Computed values

Q: What does r²SCAN give for ZnLiGe (P-6m2)?
A: The mass density is 4.99 g/cm³, the signed distance to the hull of all other phases (positive above) is -8 meV atom⁻¹, the cohesive energy (E_coh) is 2.58 eV/atom and the total density of states (TDOS) at EF is 0.15 per eV per atom.

Task: estimate the GGA-PBE result for ThTl2Cl6 (P2_1/c).
Answer: mass density 4.00 g/cm³ and cohesive energy (E_coh) 3.85 eV/atom

Task: estimate the r²SCAN result for ZnFe (P4/mmm).
Answer: mass density 8.04 g/cm³, signed distance to the hull of all other phases (positive above) 10 meV atom⁻¹, cohesive energy (E_coh) 3.08 eV/atom and total density of states (TDOS) at EF 0.40 per eV per atom

Task: estimate the r²SCAN result for CdMgSiS4 (I-4).
Answer: mass density 2.88 g/cm³, signed distance to the hull of all other phases (positive above) 26 meV atom⁻¹ and cohesive energy (E_coh) 3.79 eV/atom

Q: What does r²SCAN give for Nb2Gd4Na2K2O13 (C2/c)?
A: The mass density is 5.64 g/cm³, the signed distance to the hull of all other phases (positive above) is -7 meV atom⁻¹ and the cohesive energy (E_coh) is 6.12 eV/atom.

Task: estimate the r²SCAN result for defect chalcopyrite In2ZnTe4.
Answer: mass density 5.56 g/cm³ and signed distance to the hull of all other phases (positive above) -22 meV atom⁻¹
When In2ZnTe4 (I-4) is measured, the density is 5.82 g/cm³ (direct experimental density, not x-ray).

Q: What does r2SCAN+rVV10 give for RbKPtC2 (P-3m1)?
A: The mass density is 4.66 g/cm³, the signed distance to the hull of all other phases (positive above) is 7 meV atom⁻¹ and the cohesive energy (E_coh) is 4.79 eV/atom.

Q: What does r²SCAN give for Cr2InO4 (Fd-3m)?
A: The mass density is 5.74 g/cm³, the signed distance to the hull of all other phases (positive above) is 146 meV atom⁻¹, the cohesive energy (E_coh) is 5.00 eV/atom and the total density of states (TDOS) at EF is 0.17 per eV per atom.

Task: estimate the r²SCAN result for calcium ferrite-type MgAl2O4 (Pnma).
Answer: mass density 3.95 g/cm³, signed distance to the hull of all other phases (positive above) 90 meV atom⁻¹ and cohesive energy (E_coh) 6.06 eV/atom
In the lab, MgAl2O4 (Fd-3m) shows a cohesive energy of 6.101 eV per atom. In the lab, MgAl2O4 (spinel, Fd-3m) shows a density of 3.6 g/cm³ (296 K).

Task: estimate the GGA-PBE result for Cd14Au3Na2 (R-3m).
Answer: mass density 8.43 g/cm³, signed distance to the hull of all other phases (positive above) 16 meV atom⁻¹, cohesive energy (E_coh) 1.27 eV/atom and total density of states (TDOS) at EF 0.33 per eV per atom

Task: estimate the r2SCAN+rVV10 result for CoSrS2 (Cmcm).
Answer: mass density 4.09 g/cm³, signed distance to the hull of all other phases (positive above) 64 meV atom⁻¹ and cohesive energy (E_coh) 4.70 eV/atom

Q: What does GGA-PBE give for Mn2Hf3Ta2O13 (C2/m)?
A: The mass density is 7.24 g/cm³, the signed distance to the hull of all other phases (positive above) is 75 meV atom⁻¹ and the cohesive energy (E_coh) is 6.96 eV/atom.

Q: What does r²SCAN give for NiCs2P2 (Cmcm)?
A: The mass density is 4.26 g/cm³, the signed distance to the hull of all other phases (positive above) is -44 meV atom⁻¹ and the cohesive energy (E_coh) is 3.15 eV/atom.

Q: What does r²SCAN give for Rh3Th7 (P6_3mc)?
A: The mass density is 11.76 g/cm³, the signed distance to the hull of all other phases (positive above) is -9 meV atom⁻¹, the cohesive energy (E_coh) is 6.40 eV/atom and the total density of states (TDOS) at EF is 1.04 per eV per atom.
In experiments on it, the density is 11.71 g/cm³ (D10_2, X-ray diffraction).

Task: estimate the r2SCAN+rVV10 result for CuAgK2O4 (Amm2).
Answer: mass density 3.73 g/cm³ and cohesive energy (E_coh) 3.54 eV/atom

Task: estimate the r²SCAN result for cotunnite-type TiO2 (Pnma).
Answer: mass density 5.18 g/cm³, signed distance to the hull of all other phases (positive above) 266 meV atom⁻¹ and cohesive energy (E_coh) 6.52 eV/atom
When TiO2 (phase not stated) is measured, the cohesive energy is 435 kcal/mol. When TiO2 (tetragonal) is measured, the density is 4.27 g/cm³.

Q: What does r2SCAN+rVV10 give for AuTlSe2 (P4/mbm)?
A: The mass density is 8.72 g/cm³, the signed distance to the hull of all other phases (positive above) is -15 meV atom⁻¹, the cohesive energy (E_coh) is 3.14 eV/atom and the total density of states (TDOS) at EF is 0.06 per eV per atom.

Q: What does r2SCAN+rVV10 give for Ba2AsI2 (C2/m)?
A: The mass density is 4.48 g/cm³ and the cohesive energy (E_coh) is 3.79 eV/atom.

Q: What does r2SCAN+rVV10 give for Ga3SrTe4 (P-6m2)?
A: The mass density is 4.91 g/cm³ and the cohesive energy (E_coh) is 3.40 eV/atom.

Q: What does r²SCAN give for NiZn2Ga2 (Pn-3m)?
A: The mass density is 6.64 g/cm³, the signed distance to the hull of all other phases (positive above) is 140 meV atom⁻¹, the cohesive energy (E_coh) is 2.73 eV/atom and the total density of states (TDOS) at EF is 0.58 per eV per atom.

Q: What does r2SCAN+U give for VMnO3 (P-1)?
A: The mass density is 4.81 g/cm³ and the signed distance to the hull of all other phases (positive above) is 12 meV atom⁻¹.

Task: estimate the GGA-PBE result for LiSbO3 (R-3).
Answer: mass density 4.92 g/cm³, signed distance to the hull of all other phases (positive above) 18 meV atom⁻¹ and cohesive energy (E_coh) 4.37 eV/atom

Task: estimate the r2SCAN+U result for CrCsF6 (R-3m).
Answer: mass density 3.55 g/cm³ and signed distance to the hull of all other phases (positive above) -61 meV atom⁻¹

Task: estimate the r²SCAN result for InNi2Mn4 (P4/mmm).
Answer: mass density 6.96 g/cm³, signed distance to the hull of all other phases (positive above) 150 meV atom⁻¹, cohesive energy (E_coh) 3.55 eV/atom and total density of states (TDOS) at EF 0.40 per eV per atom